We ran HSE06 hybrid DFT on the random-alloy phase of GdAl0.5V0.5O3 (Pnma) and found that its calculated band gap is 2.67 eV.
When a (10-11)-oriented surface of rhombohedral thallium bismuth ditelluride (R-3m) (terminated by a half layer of Tl, with Te beneath, from the bulk band edges) is calculated with HSE06 hybrid DFT, the CBM depth below vacuum is 4.00 eV.
When a (100)-oriented surface of triclinic Sc2V2O7 (P-1) (O-terminated, with O and Sc beneath) is calculated with r2SCAN+U, the atom-projected moment m of the V atoms closest to the surface is 0.22 μB.
When a (001)-oriented surface of tetragonal TbIrSi3 (I4mm) (Ir-terminated, with 2 Si beneath) is calculated with r2SCAN meta-GGA, the E_vac − E_F is 4.62 eV.
When a self-trapped hole (STH) in hexagonal BaAgSb (P6_3/mmc) is calculated with r2SCAN+rVV10 (remark: no self-trapped carrier was found), the self-trapping energy is 0.00 eV.
When the Te self-interstitial in zinc-blende cadmium(II) telluride (F-43m) (growth conditions most conducive to defect formation) is calculated with r2SCAN+rVV10 with HSE06 band edges, the formation energy ΔE_f with the Fermi level at the center of the bandgap is 1.78 eV.
We ran HSE06 hybrid DFT on a (110)-oriented surface of orthorhombic Sc3WO7 (C222_1) (terminated by a half layer of O, with 2 O and O beneath, from the bulk band edges) and found that its CBM depth below vacuum is 4.26 eV.
We ran r2SCAN+rVV10 with HSE06 band edges on substitutional Li on the Cd site in rhombohedral CdAl4Sb4S (R3m) (growth conditions most conducive to defect formation) and found that its formation energy ΔE_f with the Fermi level at the center of the bandgap is 0.66 eV.
When a Nd antisite on the Ti site in tetragonal Nd2Ti2O5S2 (I4/mmm) is calculated with r2SCAN with HSE06 band edges (remark: 4f levels left out), the (0/1-) thermodynamic transition level above the valence band edge is 0.00 eV and the (0/1-) thermodynamic transition level below the conduction band edge is 2.03 eV.
When substitutional La on the Ca site in rhombohedral ordered Sr0.5Ca0.5F2 (R-3m) is calculated with r2SCAN with HSE06 band edges (remark: further charges may be stable), the number of unpaired spins in charge state +1 is 0.00 and the number of unpaired spins in charge state 0 is 1.
When a vacant O site in orthorhombic La2Ta3O8S2 (Pnnm) (Wyckoff site 4g, x = 0.13, y = 0.55, z = 0, growth conditions minimizing the defect's E_form) is calculated with r2SCAN with HSE06 band edges (remark: further charges may be stable), the formation energy ΔE_f with the Fermi level at the center of the bandgap is 1.86 eV.
When a (001)-oriented surface of orthorhombic Sc5Pd4Si6 (Immm) (Sc-terminated, with 2 Pd beneath) is calculated with r2SCAN meta-GGA, the surface energy γ is 1.84 J/m^2.